DFT results

RuSi (space group Pm-3m, cubic), under [221] uniaxial tensile stress by r2SCAN → bond distance r_Ru–Si (bond with the largest elongation, ε<sub>tensile</sub> = 0%) 2.523 Å, bond distance r_Ru–Si (bond with the largest elongation, ε<sub>tensile</sub> = 1%) 2.547 Å, bond distance r_Ru–Si (bond with the largest elongation, ε<sub>tensile</sub> = 2.5%) 2.583 Å, bond distance r_Ru–Si (bond with the largest elongation, ε<sub>tensile</sub> = 5%) 2.646 Å